DFT results

- La5N4Sb (C2/m, No. 12), -0.5% biaxial strain in the (010) plane: DFT-PBEsol cell length a 12.24 angstrom, length of lattice vector b 3.695 angstrom, unit cell dimension c 10.82 angstrom, crystallographic density Dx 6.641 g/cc, mean nearest-neighbor separation 2.540 angstrom, distance from nitrogen to the closest atom in its first coordination shell 2.389 angstrom
- Ni2GeSi (Pmc21, No. 26): DFT-PBEsol longest Si bond length in the first coordination shell 2.750 angstrom
- Al3B5As8 (Cm, No. 8), +2% biaxial strain in the (010) plane: vdW-DF DOS near EF (about ±0.4 eV) 0.106 states/eV per atom
- IrPt2NiSi4 (Pm, No. 6), at 16 GPa: DFT-PBEsol DOS near EF (about ±0.2 eV) 0.240 states/eV per atom
- CdGe2SnTe5 (P3m1, No. 156): PET-OMat-S (machine-learned potential) (remark: doubtful: it includes the strain energy of another functional's geometry) ΔHf -0.13 eV/atom
- beta-K2SO4-type Ba2SiO4, at 6 GPa: HSE06@PBE computed minimum vertical band gap 6.844 eV
- CuAg3Cl4 (P-43m, No. 215): optB88-vdW (remark: without LO-TO splitting) highest-frequency Γ mode without LO–TO splitting 225 cm^-1
- FePtPd6 (Cmcm, No. 63): DFT-PBEsol mean atomic volume 14.3 Å3/atom